Calculated properties

When AgReO4 [I41cd] is calculated with rev-vdW-DF2, the me* is 3.54 m₀.
When C18H8N4O2 [C2/m] is calculated with r2SCAN+D3(BJ) (remark: doubtful), the me* is 1.46 m₀.
We ran r2SCAN+rVV10 on C10H8I2N2Pd [C2/c] (remark: doubtful) and found that its me* is 2.21 m₀.
We ran DFT-PBEsol on tetragonal K₆ZnCdH₁₀ [I4̄2m, #121] (-2% biaxial strain in the (001) plane) and found that its me* is 0.58 m₀.